- rhombohedral Sc4RhCo2Cd (space group R-3m): PET-OMat-S (machine-learned potential) lowest optical-branch frequency at the BZ center (negative for an imaginary mode) 83.06 cm-1
- rhombohedral RuPdGe2Si2 (space group R-3m): SevenNet-l3i5 (machine-learned potential) lowest optical-branch frequency at the BZ center (negative for an imaginary mode) 34.73 cm-1
- Sr2NCl (space group R-3m): PET-OMat-S (machine-learned potential) lowest optical-branch frequency at the BZ center (negative for an imaginary mode) 101.3 cm-1
- CoAgAu5 (space group R3m): SevenNet-0 (machine-learned potential) lowest optical-branch frequency at the BZ center (negative for an imaginary mode) 17.75 cm-1
- monoclinic Sc5Ga4 (space group C2/m): PBEsol lowest optical-branch frequency at the BZ center (negative for an imaginary mode) 81.26 cm-1
- BaMg3O4 (space group Cmmm): MACE-MPA-0 (machine-learned potential) lowest optical-branch frequency at the BZ center (negative for an imaginary mode) -159.8 cm-1
- triclinic AgAlP2SeS5 (space group P1): PET-MAD-S 1.6+D3(BJ) (machine-learned potential) lowest optical-branch frequency at the BZ center (negative for an imaginary mode) 37.75 cm-1
- rhombohedral HgBeS2 (space group R3m): r2SCAN lowest optical-branch frequency at the BZ center (negative for an imaginary mode) 55.24 cm-1